First-principles data

## P on the Si site at the (011) twin boundary in C54 TiSi2, one solute atom per 1.13 nm², with a the shortest axis and c the longest
RPBE results
remark: not checked against measurements
impurity segregation energy at the most favourable site with respect to a substitutional lattice site in bulk TiSi2 (negative = exothermic): 0.03 eV